Calculated properties

formula & symmetry & case & functional & remark & result \\
\hline
reaction HfH(cyclo[CCHCHCHCH])Cp(NH)* → HfHCp(NH)* + cyclo[CCHCHCHCH]* on Hf/N-terminated HfN(100) & - & - & r2SCAN+rVV10//rev-vdW-DF2 & this method puts whole depositions too far uphill & Δ$_r$E for separately adsorbed species 0.62 eV \\
a-HfO$_2$/a-InGa$_3$Zn$_2$O$_8$ stack & - & Hf atom (bonded to 6 O at 2.01 to 2.25 Å and 1 F at 2.20 Å; bonded to the added F; 0.2 Å into the amorphous HfO2 from the interface) at an O vacancy with added 2 F (charge +2; 1.5 Å into the amorphous HfO2 from the interface) in a stack & r2SCAN ΔSCF on HSE06 geometries & atoms' shifts narrowly missed their lab check; one small model of the interface; includes a wider rearrangement of the stack; the frozen core made Hf's shifts 21% too large in test molecules & E$_B$ − ⟨E$_B$⟩ for Hf 4f (average taken inside the amorphous HfO$_2$ without the defect) -0.05 eV \\
a shorted capacitor of polar (Pca21) Hf0.5Zr0.5O2 (111) between Rh(111) electrodes & - & 6 cation planes thick, ordered alloy, fcc Rh strained to fit the film, abrupt single-domain model, polarization counted from cubic fluorite, with 1/2 N added for each outermost cation at its top interface, polarized toward the top interface & TASK on r2SCAN+rVV10 geometries & the same calculation in HSE06 missed its lab check & Schottky barrier for electrons Φ$_{Bn}$ (P away from the contact) 2.52 eV; electron barrier Φ$_e$ at the interface with positive bound polarization charge 2.78 eV; hole barrier height for polarization directed away from the interface 2.81 eV; p-type Schottky barrier with polarisation pointing towards the interface 2.56 eV \\
amorphous SiO$_2$ terminated with free OH groups at 1.4 per nm² & - & etch step (*O)SiF3 + HF(g) + H2O(g) → *OH + H2O(g) + SiF4(g) (HF breaking the last Si-O back bond, with H2O as the proton's relay; once the site has reacted with 2 HF), Si site with initial Si-F bond lengths of 1.56, 1.57 and 1.58 Å and Si-O of 1.59 Å, cleavage of the 1.59 Å bond, 1.45 nm² surface cell & RPBE//r2SCAN+rVV10 & r2SCAN+rVV10 missed its lab check on barriers; a higher saddle may lie on the way; one patch of a glass that a learned potential made; one site of one small amorphous model; the barrier may be largely the molecule's release from another site; the saddle covers only a later part of the step; the surface is metastable, as it has a lower form & energy barrier from the adsorbed reactants to the transition state 1.45 eV; overall activation barrier including desorption (largest uphill energy difference from any state to a later one) 1.45 eV \\
carbon (C) & Fd$\bar{3}$m & N replacing C at the 90° Lomer dislocation, Burgers vector 1/2⟨110⟩, line along ⟨110⟩, glide plane (001), core structure: 5/7 ring, one defect per 10.1 Å of line & DFT (r2SCAN) & not checked against measurements; the crystal between the cell's cores is strongly sheared & (+1/0) transition level above the bulk valence band maximum for the defect at the dislocation core 1.12 eV; (0/-1) transition level above the bulk valence band maximum for the defect at the dislocation core 2.91 eV; charge transition level ε(+1/0) in the bulk, relative to the VBM 2.80 eV; charge transition level ε(0/-1) in the bulk, relative to the VBM 4.01 eV \\
N vacancy with added O near the interface of SiO2 on Si3N4 (model 2) & - & at a depth of 0.0 Å in amorphous Si$_3$N$_4$ from interface 1 & hybrid DFT (HSE06) & one site in one model; not checked against measurements & energy gain on capture of a free O atom (positive if bound) without change of the charge state 0 7.37 eV; energy gain on capture of a free O atom (positive if bound) without change of the charge state -1 7.26 eV; O binding energy with E$_F$ at midgap of a-Si$_3$N$_4$ (free-atom reference, positive = bound) 7.37 eV; E$_b$(O) at E$_F$ = E$_C$ of a-Si$_3$N$_4$ (vs. free O atom, E$_b$ > 0 means bound) 7.26 eV \\
the reaction Si3H8* → SiH3SiH2* + SiH3* on Si-terminated NbSi2(10-12) precovered with 7.8 CH3O per nm² & - & 1.53 nm² cell & rev-vdW-DF2 & this method missed its lab check on clean surfaces' barriers; the surface itself rearranges; only an estimate, as no saddle converged & transition-state level on the energy profile, with the gas-phase reactant as zero 2.27 eV \\
the reaction SiCl3OH* → SiCl3* + OH* on Mo/Si-terminated tetragonal MoSi2(110) & - & - & harmonic transition-state theory on rev-vdW-DF2 & this method missed its lab check on barriers & log₁₀ of the forward rate constant k$_f$ (s⁻¹) at 200 °C 2.1; log₁₀ of the forward rate constant k$_f$ (s⁻¹) at 300 °C 3.9; log₁₀ of the forward rate constant k$_f$ (s⁻¹) at 400 °C 5.2; log10 of the backward rate constant in site⁻¹ s⁻¹ at 300 °C and unit coverages 6.0; log10 γ at 300 °C, γ = reaction probability per gas-surface collision 0.0 \\